First-principles data

When Ni4AgSb [C2/m] is calculated with HSE06, the near-Fermi-level density of states (DOS, window half-width ≈ 0.2 eV) is 0.461 states/eV per atom.

We ran r2SCAN on Pt7Ga [Fm-3m] (remark: doubtful) and found that its near-Fermi-level density of states (DOS, window half-width ≈ 0.2 eV) is 1.111 states/eV per atom.

When GaAl3N3Sb [P3m1] is calculated with rev-vdW-DF2, the near-Fermi-level density of states (DOS, window half-width ≈ 0.2 eV) is 0.142 states/eV per atom.

When Ti3O [R-3c] is calculated with WC, the near-Fermi-level density of states (DOS, window half-width ≈ 0.2 eV) is 0.577 states/eV per atom.

We ran r2SCAN on AuAs [Cmcm] and found that its near-Fermi-level density of states (DOS, window half-width ≈ 0.2 eV) is 0.338 states/eV per atom, its average band velocity magnitude at E_F is 6.783 10⁵ m/s, its polarization-averaged intraband plasma energy is 5.183 eV and its product of resistivity and electron mean free path, averaged over directions is 16.40 10⁻¹⁶ Ω m².

We ran vdW-DF-cx on Ba2MoCuN [P4/mmm] and found that its near-Fermi-level density of states (DOS, window half-width ≈ 0.2 eV) is 0.732 states/eV per atom, its DOS spin polarization near E_F is -36.66 % and its highest spin magnetic moment among all atomic sites is 1.453 μB.

We ran HSE06 on Ta2Si3Ge5 [R3m] and found that its near-Fermi-level density of states (DOS, window half-width ≈ 0.2 eV) is 0.400 states/eV per atom.

When SnGe2C [R3m] (under 4 GPa) is calculated with HSE06, the near-Fermi-level density of states (DOS, window half-width ≈ 0.2 eV) is 0.017 states/eV per atom.

We ran PBEsol on Ca2Rh3 [Immm] and found that its near-Fermi-level density of states (DOS, window half-width ≈ 0.2 eV) is 1.047 states/eV per atom, its DOS spin polarization near E_F is -7.82 %, its Voigt–Reuss–Hill shear modulus is 34.51 GPa, its Young's modulus (Voigt–Reuss–Hill average) is 92.81 GPa, its highest spin magnetic moment among all atomic sites is 0.259 μB and its polarization-averaged intraband plasma energy is 4.880 eV.

We ran optB88-vdW on TiSn2Se6 [C2/m] (in the unit cell of ZrSn2Se6) and found that its near-Fermi-level density of states (DOS, window half-width ≈ 0.2 eV) is 0.326 states/eV per atom.

When HfPdAgCd [F-43m] is calculated with rMS-RPBEl, the near-Fermi-level density of states (DOS, window half-width ≈ 0.2 eV) is 0.618 states/eV per atom and the average band velocity magnitude at E_F is 4.812 10⁵ m/s.

When Ta2W4Mo [R-3m] (under uniaxial strain of +1.6% in the [0001] direction, other dimensions fixed) is calculated with BEEF-vdW, the near-Fermi-level density of states (DOS, window half-width ≈ 0.2 eV) is 0.388 states/eV per atom, the strain energy is 4.678 meV atom⁻¹ and the applied uniaxial stress (σ > 0 for tension) is 5.710 GPa.

When Si3C [P-4m2] (+1.6% (001) biaxial strain) is calculated with PBEsol, the near-Fermi-level density of states (DOS, window half-width ≈ 0.2 eV) is 0.119 states/eV per atom, the polarization-averaged intraband plasma energy is 1.628 eV, the ω_p (basal plane) is 1.782 eV, the product of resistivity and electron mean free path, averaged over directions is 86.30 10⁻¹⁶ Ω m², the ρ_0λ within the basal plane is 73.79 10⁻¹⁶ Ω m² and the ρλ figure of merit for c-axis transport is 130.6 10⁻¹⁶ Ω m².

When RhNiCuSn [F-43m] is calculated with HSE06 (remark: doubtful: a missing or small moment may come from starting with too little spin, or none), the near-Fermi-level density of states (DOS, window half-width ≈ 0.2 eV) is 0.469 states/eV per atom and the average band velocity magnitude at E_F is 5.592 10⁵ m/s.

We ran r2SCAN on CdZnGa6 [P4/mmm] and found that its near-Fermi-level density of states (DOS, window half-width ≈ 0.2 eV) is 0.336 states/eV per atom.

When IrCoGeSi [Pmn21] is calculated with BEEF-vdW, the near-Fermi-level density of states (DOS, window half-width ≈ 0.2 eV) is 0.579 states/eV per atom.

We ran HSE06 on Zr2V2C3Si [Imm2] and found that its near-Fermi-level density of states (DOS, window half-width ≈ 0.2 eV) is 0.327 states/eV per atom.

When B2 VRu [Pm-3m] (+3% uniaxial strain along [111]) is calculated with r2SCAN, the near-Fermi-level density of states (DOS, window half-width ≈ 0.2 eV) is 1.567 states/eV per atom, the average band velocity magnitude at E_F is 3.094 10⁵ m/s, the strain energy is 9.385 meV atom⁻¹ and the applied uniaxial stress (σ > 0 for tension) is 7.347 GPa.

When CuAu2AsS4 [I-42m] (in the unit cell of CuAu2AsSe4) is calculated with optB88-vdW, the near-Fermi-level density of states (DOS, window half-width ≈ 0.2 eV) is 0.445 states/eV per atom.

When NbTa4 [I4/mmm] is calculated with PBEsol, the near-Fermi-level density of states (DOS, window half-width ≈ 0.2 eV) is 1.339 states/eV per atom, the Voigt–Reuss–Hill shear modulus is 60.51 GPa, the Young's modulus (Voigt–Reuss–Hill average) is 165.1 GPa, the elastic stiffness c11 is 282.1 GPa, the elastic stiffness c12 is 159.8 GPa and the elastic stiffness c13 is 165.5 GPa.

When ZrNi6Al [P4/mmm] (under 16 GPa) is calculated with PBEsol, the near-Fermi-level density of states (DOS, window half-width ≈ 0.2 eV) is 0.680 states/eV per atom.

When Mg3GaN [Pm-3m] is calculated with r2SCAN, the near-Fermi-level density of states (DOS, window half-width ≈ 0.2 eV) is 0.283 states/eV per atom, the Voigt–Reuss–Hill shear modulus is 59.08 GPa, the Young's modulus (Voigt–Reuss–Hill average) is 143.0 GPa, the elastic stiffness c11 is 144.3 GPa, the elastic stiffness c12 is 51.38 GPa and the elastic stiffness c44 is 69.38 GPa.

When BaAg5 [P6/mmm] is calculated with r2SCAN, the near-Fermi-level density of states (DOS, window half-width ≈ 0.2 eV) is 0.511 states/eV per atom, the polarization-averaged intraband plasma energy is 5.186 eV, the ω_p (basal plane) is 3.889 eV, the intraband plasma frequency ω_p (E ∥ c) is 7.103 eV, the product of resistivity and electron mean free path, averaged over directions is 14.79 10⁻¹⁶ Ω m² and the ρ_0λ within the basal plane is 22.84 10⁻¹⁶ Ω m².

We ran BEEF-vdW on Cu2Ni [Cmcm] and found that its near-Fermi-level density of states (DOS, window half-width ≈ 0.2 eV) is 0.483 states/eV per atom.